First-principles data

At the HSE06 level, ordered Y2Si1.5Ge0.5O7 (space group Pm) (remark: doubtful: it includes the strain energy of another functional's geometry) shows an energy of mixing from Y2Si2O7 and Y2Ge2O7 in the P21/m structure of 3.435 meV/atom.